Computed values

compound & system & functional & remark & O K-edge XAS onset shift vs. the same atom in the defect-free structure [eV] & centre-of-gravity shift of the O K-edge absorption spectrum with respect to the same atom in the defect-free cell [eV] \\
\hline
InGaZnO4 in the amorphous phase & O atom (of a hydroxyl; neighbours In at 2.14 Å (which has 6 O), Zn at 2.21 Å (6 O); H at 0.981 Å; 0.98 Å from the defect) at interstitial H (charge +1; as a hydroxyl; nearest metals Zn at 2.5 Å, Zn at 2.5 Å, In at 2.6 Å, In at 2.8 Å and In at 3.1 Å) & r²SCAN with half a core hole & such values missed their lab check; a learned potential made the glass; includes a lasting rearrangement of the glass & 1.17 & 1.06 \\